Calculated properties

the reaction Hf(NH2)F2* → HfF2* + NH2* on Hf/N-terminated HfN(100) by rev-vdW-DF2 (remark: this method missed its lab check) -> activation energy (E_a) relative to the adsorbed reactant state 1.06 eV
the reaction Ru(cymene)(tmm)* → Ru(cymene)* + tmm* on Ru(0001) precovered with 7.5 NH per nm², 1.59 nm² cell, cymene: p-cymene, tmm: trimethylenemethane by RPBE//rev-vdW-DF2 (remark: the layer has a lower arrangement that the search missed; the layer rearranges into a lower form than its reference; only an estimate, as no saddle converged; the reactant is unbound in this method, so this means little) -> activation energy (E_a) relative to the adsorbed reactant state 3.73 eV